{"compound": "Al5P2Sb3", "space_group": "Imm2, No. 44", "system": "(100) facet, 6.2 Å slab", "method": "DFT (PBEsol)", "remark": "doubtful", "work function Φ [eV]": 5.05}
{"compound": "Sn3Co2", "space_group": "P6_3/mmc, No. 194", "method": "MS-PBEl", "remark": "doubtful: it includes the strain energy of another functional's geometry", "formation enthalpy [eV per atom]": -0.04}
{"compound": "AlPt2Sc3", "space_group": "Immm, No. 71", "system": "(100) facet, 5.3 Å slab", "method": "PET-OMat-S (machine-learned potential)", "surface energy per unit area [J m⁻²]": 1.36}
{"compound": "WNb3S8", "space_group": "R-3m, No. 166", "method": "rev-vdW-DF2", "formation enthalpy [eV per atom]": -1.05}